tetragonal zirconium monosulfide in P4/nmm, O incorporated on the S sublattice, site fraction 1/16 by GGA-PBEsol => substitution energy E_sub -0.90 eV
tetragonal YTi2Ga2 in I4/mmm by PBEsol+SOC => total magnetic moment per atom 0.31 μB per atom